Formula & Symmetry & System & Method & Substitution energy [eV] \\
\hline
AlCo₂Ni & I4/mmm & Pd_Ni, 1 of 8 replaced & PBEsol & 0.14 \\